Calculated properties

According to RPBE//rev-vdW-DF2, (CH3)2NNH2 adsorbed on Mo(110) precovered with 2.9 (CH3)3CN per nm² (1.75 nm² cell) (remark: the same calculation in rev-vdW-DF2 missed its lab check on clean surfaces; the clean surface's cell may differ in width) has an adsorption energy relative to that on the clean surface (positive = destabilized) of 1.66 eV.
According to harmonic transition-state theory on RPBE//rev-vdW-DF2, the reaction Zr(N(CH3)2)3(Cp)* + H* → Zr(N(CH3)2)3* + CpH* on Si-terminated ZrSi2(021) (axes c < a < b) (remark: a much lower path may exist; only an estimate, as no saddle converged) has a log10 k$_{fwd}$ (s⁻¹ per site, unit coverages) at 200 °C of -3.0, a log10 k$_{fwd}$ (s⁻¹ per site, unit coverages) at 300 °C of 0.1, a log10 k$_{fwd}$ (s⁻¹ per site, unit coverages) at 400 °C of 2.3 and a base-10 logarithm of the per-site reverse rate constant in s⁻¹ at 300 °C and unit coverages of 2.5.
At the r²SCAN level, a complex of Ga at the Ti position and Ga at the Ti position in rutile titanium dioxide in P4$_2$/mnm (charge -2, atom: Ga with 6 O at 1.95 to 1.99 Å, part of the defect) shows a net Bader charge on Ga in the ground state of 2.02 e.
According to transition-state theory on rev-vdW-DF2//r²SCAN+rVV10, the reaction Ge-H* + ZrCl4 → Ge-Cl* + ZrHCl3 (ligand's swap with surface hydrogen) on H-covered Ge(100)-(2×1) at 1 ML (one H per dimer atom) (1.28 nm² supercell) (remark: not checked against measurements; the products lie above the transition state) has a log10(k/s⁻¹) from the adsorbed state at 300 °C of 2.8 and a log10(k/s⁻¹) from the adsorbed state at 400 °C of 4.2.
According to r²SCAN molecular dynamics, one impact of a neutral 25 eV Ne atom on Si(100)-2×1 fully covered by Br-Si-Si-Br dimers (perpendicular incidence, path 0.93 Å from Br lying 2.1 Å above the top and 0.70 Å from Si lying at the top itself, slab temperature 0 K) (remark: not checked against measurements; one trajectory, not a mean) has a kinetic energy of the reflected neon atom of 5.89 eV, a fraction of incident energy retained by the reflected Ne of 23.5 %, an exit angle of the scattered Ne from the surface normal of 49 degrees, an angle between the incoming and outgoing velocity vectors of the reflected neon of 131 degrees, a kinetic energy of the Br ejected from the front of 0.38 eV and an exit angle of the Br ejected from the front (from the normal) of 26 degrees.
According to ωB97M-V//ωB97X-D3(BJ), the gas-phase dissociative ionization e⁻ + PMe2(tBu) → PMe2⁺ + tBu + 2 e⁻ (remark: not checked against measurements) has a minimum energy thermochemically required for the reaction at 0 K of 10.58 eV.
At the transition-state theory on r²SCAN+rVV10 level, the reaction O-H* + O-Zr(OH)3* → (O)2Zr(OH)2* + H2O (condensation; following O-H* + ZrCl4 → O-ZrCl3* + HCl and then O-ZrCl3* + H2O → O-ZrCl2(OH)* + HCl and then O-ZrCl2(OH)* + H2O → O-ZrCl(OH)2* + HCl and then O-ZrCl(OH)2* + H2O → O-Zr(OH)3* + HCl; the grafted Zr is bonded to two O and one OH of the surface) on hydroxylated ($\bar{1}$11) surface of monoclinic HfO$_2$, bearing 2.3 terminal and 2.3 bridging OH groups per square nanometre (1.31 nm² supercell) (remark: not checked against measurements; the products lie above the transition state) shows a log10 of the rate constant in s⁻¹ at 100 °C of 0.5, a log10 of the rate constant in s⁻¹ at 200 °C of 2.8, a log10 of the rate constant in s⁻¹ at 300 °C of 4.3 and a log10 of the rate constant in s⁻¹ at 400 °C of 5.4.
According to r²SCAN+rVV10, a single Ni adatom on graphene under 3% of biaxial tension (remark: this method missed its lab check on barriers) has a lowest hopping diffusion barrier of 0.334 eV.
According to CCSD(T)//ωB97X-D3(BJ), the gas-phase ligand exchange CoCl2 + AlH(CH3)2 → CoHCl + Al(CH3)2Cl (remark: not checked against measurements) has a ΔH$_{rxn}$ at 298 K of -15.9 kJ mol⁻¹.
At the LDA on r²SCAN+rVV10 geometries level, the RuAl(110)/w-ZnO(0001)/RuAl(110) heterostructure under short-circuit boundary conditions (8 cation planes in the film, lattice mismatch taken up by straining the CsCl-type RuAl, sharp-interface monodomain model) (remark: the same calculation in HSE06 missed its lab check; the electrode is strained by up to 6.2%; an electrode reconstructed; carriers spilled into the film in r2SCAN+rVV10, so barriers and fields reflect a pinned band edge, not the interface) shows an E$_C$ − E$_F$ at the interface that the polarisation points away from of -1.05 eV, an electron Schottky barrier height with polarization pointing toward the interface of -0.04 eV, a hole barrier height for polarization directed away from the interface of 1.80 eV and a p-type SBH (polarization into the interface) of 0.79 eV.
At the ωB97M-V/SMD//B3LYP-D4 with no outer waters level, aqueous [Zr(C2H4NO2)(OH)(H2O)4]²⁺ (pentagonal bipyramidal, singlet, ligand bound by 1 O on N and 1 carbonyl O, protonated at amide N; ligand, in any protonation state: acetohydroxamate) shows an IAO charge on Zr of 1.76 e, an intrinsic atomic orbital charge on the acetohydroxamate ligand of -0.26 e, a mean IAO fragment charge per aquo ligand of 0.21 e, a sum of IAO atomic charges over the OH ligand of -0.35 e and a charge of the most positive hydrogen atom in the intrinsic atomic orbital basis of 0.448 e.
At the r²SCAN level, an O vacancy near the interface of Al2SiO5 on GaN(0001) (1.5 Å into the amorphous Al2SiO5 from interface 2, the N face, (000-1), of GaN against Al2SiO5, at a site bonded to 2 Al + 1 Si) (remark: one site in one model; shallow levels aren't counted; the defect moves or rebonds away from this site; its rebonding leaves an atom further out short of a bond; a lower structure may be missing) shows a stable charge state for E$_F$ from E$_V$ to E$_C$ in GaN of 2 e.
At the HSE level, a complex of an O monovacancy and Ti at the Ga position in beta-gallium oxide (Ga site with 6 O neighbours at a mean 2.00 Å and O site with 3 Ga neighbours at a mean 1.87 Å, magnetic moment 1 μ_B at q = +2 and 0 μ_B at q = +1, metastable configuration at q = +2) (remark: one charge is never the lowest (negative U); the pair isn't bound at some charges; the host also self-traps holes; such barriers missed their lab check, and real ones can be far lower) shows a classical barrier to hole trapping by the defect in charge state +1, from configuration-coordinate curves of 0.04 eV and a Marcus barrier for hole capture in charge state +1 of 0.02 eV.
According to GGA-PBEsol, Sb_4/TiC(100) (clean surface) (prior to any reaction with the substrate) (remark: the same calculation in r2SCAN+rVV10 missed its lab check) has a flat-lying to heaped or upright conversion energy of 1.39 eV.
According to rev-vdW-DF2, the sublimation 2 Pr(C2H12B2N)3(s) → Pr2B12C12H72N6(g) (C2H12B2N has SMILES [BH3-][N+]([BH3-])(C)C) (chain polymer in P21/c, Z(primitive) = 4) (remark: this method missed its lab check on differences between like compounds; probably too high, as the crystal has no thermal expansion or disorder) has a ΔS$_{subl}$ (T = 298 K, P = 1 bar) of 262 J/(mol K).
At the HSE level, Ru in an interstitial position in InAlP$_2$ in P$\bar{4}$m2 (remark: a lower state may be missing; this method missed its lab check on levels) shows an emission linewidth at 300 K for electron capture by the +1 charge state of 0.29 eV.
According to CCSD(T)//ωB97X-D3(BJ), the gas-phase ion-pair formation e⁻ + SnCl2(NEtMe) → SnCl(NEtMe)⁺ + Cl⁻ + e⁻ (remark: not checked against measurements) has a minimum energy thermochemically required for the reaction at 0 K of 6.50 eV.
According to r²SCAN on r²SCAN+rVV10 geometries, the reaction Si-O + HCl → Si-Cl + H-O of one molecule with one Si-O bond in densified amorphous SiO2 (mean over 3 typical bonds) (remark: barely checked against measurements; the glass is a bond-switching model; probably about 0.2 eV too low, to judge by coupled cluster on molecules; at some sites the attacked bond doesn't fully break) has an E$_{TS}$ (vs. free gas + empty glass) of 2.68 eV and a barrier to reaction from the molecule's energetically most favourable state beside the bond of 1.21 eV.
According to GGA-PBEsol, Si transport along the (10$\bar{1}$2)/[1$\bar{2}$10] symmetric tilt grain boundary in hexagonal close-packed Ru (remark: the same calculation in r2SCAN missed its lab check; may depend on the cell's width) has a silicon interstitial or interstitialcy migration barrier in the [10$\bar{1}$$\bar{1}$] direction of 3.14 eV.
According to G0W0@ωB97X-D3(BJ)//ωB97X-D3(BJ), gaseous GaH2(NHtBu) (name: (tert-butylamido)dihydridogallium) (remark: not checked against measurements) has an E$_B$ of occupied level 14 (numbered from the HOMO, degenerate levels grouped) of 23.9 eV, an E$_B$ of occupied level 15 (numbered from the HOMO, degenerate levels grouped) of 25.8 eV, an E$_B$ of occupied level 16 (numbered from the HOMO, degenerate levels grouped) of 25.9 eV and an E$_B$ of occupied level 17 (numbered from the HOMO, degenerate levels grouped) of 27.4 eV.
According to r²SCAN+rVV10, the etch step (*N)3SiF + H(g) → (*N)2SiHF + *N• (H• breaking the Si-N back bond, from the Si side) on amorphous Si$_3$N$_4$ with F and NH surface densities of 4.3 and 4.3 nm⁻², respectively (initial bond lengths at the reacting Si: Si–F 1.58, Si–N 1.73, 1.77 and 1.80 Å, cleaved bond 1.80 Å, 1.16 nm² supercell) (remark: this method missed its lab check on barriers; a lower path may exist; its edge-sharing tetrahedra may be unusually reactive; one patch of a glass that a learned potential made; one site of one small amorphous model; semilocal DFT tends to lower or remove radicals' barriers; the surface is metastable, as it has a lower form) has an activation energy E$_a$ with respect to the adsorbed reactant state of 0.47 eV, a transition-state energy relative to the separated reactants of 0.30 eV, a back-reaction barrier of 0.91 eV and a ΔE‡_overall (maximum of E$_j$ − E$_i$ with state j after state i) of 0.47 eV.
According to PBEsol on r²SCAN geometries, In migration by the vacancy mechanism in Mo3Si in Pm-3n (on Mo's site, paired with a vacancy of Mo) (remark: not checked against measurements; an upper bound; activation energies built on it missed their lab check) has an activation energy for migration in three dimensions of 3.50 eV and an E$_{saddle}$,max (solute hops) − E$_{min}$ (solute–vacancy pair) of 3.11 eV.
According to r²SCAN, an O vacancy (charge +2) in amorphous InGaZnO4 of low density (5.24 g/cm³) (remark: not checked against measurements; a learned potential made the glass; without the cell's charged background, about 0.2 eV higher per unit of positive charge; with the core hole its sign may differ; some sites aren't minima in HSE06; most sites include a lasting rearrangement of the glass) has a defect-induced change in the average initial-state 1s binding energy of the same oxygen atoms within 4 Å of the defect (mean across 35 sites) of 0.20 eV, an O 1s core-level shift ΔE$_B$ in the initial-state approximation, averaged over all O within 4 Å of the defect and referenced to those atoms without the defect (lowest value among 35 sites) of -0.33 eV and a maximum over 35 defect sites of the mean initial-state O 1s core-level binding-energy shift of O atoms within 4 Å of the defect, relative to the same atoms without the defect of 0.58 eV.
According to r²SCAN, a complex of Mo at the In position and Al at the In position in c-indium oxide (charge +3, C1 symmetry, local vibrational mode: the 3rd highest of 3 found about its light atoms, mostly of atoms other than the defect's Al, in a phonon gap) (remark: the structure may be metastable in r2SCAN; further local modes may be missing; may lie within the host's longitudinal optical band) has a modal KE fraction (O neighbour, 1.86 Å from defect Al) of 0.10, a modal KE fraction (O neighbour, 1.98 Å from defect Al) of 0.10, a modal KE fraction (O neighbour, 1.96 Å from defect Al) of 0.09, a fractional contribution to the mode kinetic energy from an O atom in the neighbourhood of the defect of 0.07, a modal KE fraction (O neighbour, 1.94 Å from defect Al) of 0.06 and a modal KE fraction (O neighbour, 1.95 Å from defect Al) of 0.05.